First-principles data

DFT (LDA) gives YCrFeCoC [#47] ((001) plane strained biaxially by -4.5%) (remark: doubtful) a volume of 11 Å³/atom.
SevenNet-0 (machine-learned potential) predicts that LaGaB2O6 [#148] has an elastic constant C44 of 44.95 GPa, a Poisson's ratio (Hill average) of 0.329, a longitudinal speed of sound in a polycrystal of 6.552 km/s, a transverse speed of sound in a polycrystal of 3.305 km/s and an elastic Debye temperature of 492.6 K.
DFT-HSE06 predicts that HfTa3Zr4 [Cmmm] (remark: doubtful: it includes the strain energy of another functional's geometry) has a formation energy of 0.2 eV/atom.
PET-OMat-S (machine-learned potential) gives NbMoSi2C4 [#156] (P3m1 ordering, 30% unlike pairs) a volume of 12 Å³/atom.
DFT-PBEsol predicts that Y2ScInSb4 [#119] has a density of states within about 0.2 eV of the Fermi level of 0.362 states/eV per atom.
DFT-PBEsol predicts that Ba2YAgO4 [P4/mmm] (at 10 GPa) has a volume of 18 Å³/atom.
DFT-r2SCAN gives Co5Al2In [Cmmm] a formation energy of -0.2 eV/atom.
EAM (force field) predicts that Co2Pt5Ni5 [C2/m] has a lowest optical phonon at the zone centre (negative if imaginary) of 82.71 cm⁻¹.